Computed values

Formula & Space group & Theory & Result \\
\hline
YZrNi$_{10}$ & Pmmm & r2SCAN & formation energy -0.28 eV per atom \\
Ba$_{2}$GeAsN & P2$_{1}$/m & r2SCAN+rVV10 & gap slope with pressure 30.0 meV/GPa; computed gap slope with log volume -1.34 eV; computed least direct gap slope with log volume -0.11 eV; hydrostatic bulk modulus 44.7 GPa \\